DFT results

Task: estimate the r2SCAN with HSE06 band edges result for an Y atom occupying a Cd lattice site in zincblende cadmium sulphide (under the most favorable growth conditions for the defect) (remark: further charges may be stable).
Answer: formation energy at the VBM for charge state +1 -0.96 eV and formation energy at the VBM for charge state 0 1.12 eV

Task: estimate the DFT-r2SCAN result for a (100)-oriented C15 GdFe2 surface (space group Fd-3m) (outermost layer half a plane of Fe, subsurface Gd).
Answer: half the trace of the surface stress tensor (tensile positive) 1.4 N/m

Q: What does DFT-HSE06 give for In on Sn's site next to Y on Sn's site in alpha-SnO (space group P4/nmm)?
A: The pair binding energy (positive means attraction) for Fermi energy at the valence band edge is 0.42 eV, the pair binding energy (positive means attraction) for Fermi energy at mid-gap is 0.42 eV, the pair binding energy (positive means attraction) for Fermi energy at the conduction band edge is 0.42 eV and the pair binding energy (positive means attraction) for neutral pair from neutral constituents is 1.03 eV.

Task: estimate the DFT-HSE06 result for a (110)-oriented orthorhombic lanthanum tantalum oxynitride surface (space group Fmmm) (outermost layer ON, subsurface La2Ta2N2, from the bulk band edges).
Answer: ionization potential (IP) 5.11 eV